DFT results

| Compound | Space group | Functional | Remark | Result |
|---|---|---|---|---|
| PuNbO5 | C2/m | DFT-r2SCAN | - | calculated minimum direct band gap 1.45 eV |
| Ba$_{2}$PrAsS$_{2}$ | I4/mmm | DFT-HSE06 | 4f levels left out | calculated minimum direct band gap 0.56 eV |
| K$_{2}$Ba$_{3}$Ta$_{2}$W$_{2}$O$_{15}$ | P-3m1 | DFT-HSE06 | - | calculated minimum direct band gap 4.19 eV |
| LiLaPt$_{2}$O$_{4}$ | P4$_{2}$/mmc | DFT-HSE06 | - | calculated minimum direct band gap 1.27 eV |
| KBeInSiS4 | C2 | DFT-HSE06 | - | calculated minimum direct band gap 3.11 eV; calculated fundamental gap including spin–orbit effects 2.78 eV |
| calcite LuBO$_{3}$ | R-3c | DFT-HSE06 | - | calculated minimum direct band gap 7.35 eV |
| Ag$_{6}$PbBr$_{8}$ | Fm-3m | DFT-HSE06 | - | calculated minimum direct band gap 2.18 eV |
| GaAlN2 | Pmn21 | DFT-HSE06 | - | calculated minimum direct band gap 4.12 eV |
| TlSr$_{6}$Ag$_{3}$Te$_{14}$ | P6$_{3}$/mcm | DFT-HSE06 | - | calculated minimum direct band gap 1.38 eV |
| SnBiSbTe | R3m | DFT-HSE06 | - | calculated minimum direct band gap 0.60 eV |
| rucklidgeite (PbBi$_{2}$Te$_{4}$) | - | DFT-HSE06 | - | calculated minimum direct band gap 0.93 eV |
| Sr$_{2}$HfSi$_{2}$O$_{8}$ | R-3m | DFT-HSE06 | - | calculated minimum direct band gap 5.08 eV |